Calculated properties

Task: estimate the r2SCAN ΔSCF result for an In atom (with a share of the trapped electrons; neighbours O at 2.08, 2.18 and 2.18 Å; nearest metal In at 2.87 Å; 2.18 Å from the defect) at an O vacancy (charge 0; the missing O was bonded to 3 In and 1 Ga; nearest metals In at 2.2 Å, Ga at 2.2 Å, In at 2.4 Å, In at 2.8 Å and In at 3.0 Å) in InGaZnO4 in a low-density amorphous state at 5.53 g/cm³ (remark: not checked against measurements; a learned potential made the glass).
Answer: In 3d binding energy relative to the average for indium in the defect-free film 0.56 eV